First-principles data

When orthorhombic Ti2N2O (space group #36) is calculated with PBE, the shear modulus (VRH average) is 29.41 GPa, the Young's modulus (Voigt–Reuss–Hill average) is 80.46 GPa, the Hill-averaged Poisson ratio is 0.368, the aggregate compressional wave velocity VP is 7.111 km/s, the polycrystalline shear wave velocity is 3.253 km/s and the ΘD (elastic) is 427.0 K.
We ran PET-OMat-S (machine-learned potential) on trigonal FeMo2 (space group #164) (P-3m1-type order, 67% pairs of dissimilar atoms) and found that its shear modulus (VRH average) is 63.43 GPa, its Young's modulus (Voigt–Reuss–Hill average) is 172.7 GPa, its c11 is 317.4 GPa, its c12 is 159.8 GPa, its c13 is 142.5 GPa and its c33 is 345.6 GPa.